crystal	space group	functional	result
In₂GaSb₃	P3m1	DFT-PBEsol	D_calc 5.642 g/cm^3; average distance from each atom to its closest neighbor 2.734 Å; lattice parameter a 4.515 Å; cell length c 11.08 Å; average nearest-neighbor distance at the 4-coordinate Sb site 2.768 Å
Sc₂Ba₂CuO₆	I4/mmm	MACE-MPA-0 (machine-learned potential)	formation energy per atom -2.5 eV per atom